First-principles data

crystal & symmetry & system & functional & ΔEf [eV atom⁻¹] \\
\hline
W2NiB2 & Immm, no. 71 & - & r2SCAN & -0.46 \\
LiSbS2 & R-3m, no. 166 & - & PBE & -0.66 \\
Ba2ThS3 & P-3m1, no. 164 & - & PBEsol & -2.01 \\
K2Te3 & C2/c, no. 15 & - & r2SCAN & -0.87 \\
BaIn2Te4 & C222 & - & r²SCAN+rVV10 & -0.86 \\
K3O(NO2) & P-421m & - & r²SCAN+rVV10 & -1.11 \\
PaAs2 & P4/nmm, no. 129 & - & r2SCAN & -1.06 \\
Zr3Pb & Cmcm, no. 63 & - & PBEsol & -0.22 \\
BaUO2F4 & P-1, no. 2 & - & r2SCAN & -3.77 \\
LiScIn2F6 & Fm-3m, no. 225 & - & HSE06+D3 & -2.90 \\
HfTe3 & P21/m & - & r²SCAN+rVV10 & -0.73 \\
Li2MgZnSb2 & I-42d & - & rev-vdW-DF2 & -0.47 \\
Zn3Al2Sb2Te3 & P1, no. 1 & - & r²SCAN+rVV10 & -0.37 \\
K2Ge & I4/mcm, no. 140 & nonmagnetic calculation & r2SCAN & 0.08 \\
Ti2Ga3 & P4/m, no. 83 & - & r²SCAN+rVV10 & -0.53 \\
Sc4O4(OH)3F & Pm & - & r2SCAN & -3.04 \\